Simulation summary

WCo$_7$ intermetallic (Fm$\bar{3}$m) by PET-OMat-S (machine-learned potential) -> bulk modulus B$_0$ 187 GPa
ZrAlNi$_6$ intermetallic (P4/mmm) by MACE-MPA-0 (machine-learned potential) -> bulk modulus B$_0$ 175 GPa
Cd4SnSe2Te3 (R3m) by PET-OMAD-S (machine-learned potential) -> bulk modulus B$_0$ 55 GPa
Rb$_2$MnFeC$_6$N$_6$ (Fm$\bar{3}$m) by DFT-PBEsol -> bulk modulus B$_0$ 91 GPa
FeCoPtAu5 (Pmm2) by EAM (force field) -> bulk modulus B$_0$ 184 GPa
CoAuSn$_6$ intermetallic (R$\bar{3}$) by SevenNet-0 (machine-learned potential) -> bulk modulus B$_0$ 62 GPa
V$_2$InO$_6$ (vanadium indium oxide) (C2/m) by PET-OMat-S (machine-learned potential) -> bulk modulus B$_0$ 127 GPa
ordered LaIn$_{0.5}$Ga$_{0.5}$CO (P3m1) by SevenNet-0+D3(BJ) (machine-learned potential) -> bulk modulus B$_0$ 119 GPa
Sc$_5$Zn$_4$Al intermetallic (P4/mmm) by PET-MAD-S 1.6 (machine-learned potential) -> bulk modulus B$_0$ 72 GPa
NaInCr$_2$O$_8$ (sodium indium chromium oxide) (C2/m) by SevenNet-l3i5 (machine-learned potential) -> bulk modulus B$_0$ 29 GPa
VCo$_4$Ga$_3$ intermetallic (Cmcm) by PET-OMat-S (machine-learned potential) -> bulk modulus B$_0$ 170 GPa
PbSi$_4$C$_4$Sn (Cm) by PET-MAD-S 1.6 (machine-learned potential) -> bulk modulus B$_0$ 136 GPa